DFT results

CaCr4S8 [R-3m], spins alternating (10-10) planes by PBE (remark: doubtful: it includes the strain energy of another functional's geometry) => energy relative to the ferromagnetic start -6.51 meV per Cr atom
MnFe3 [C2/m] by PET-OMat-S (machine-learned potential) => volume 11 Å³/atom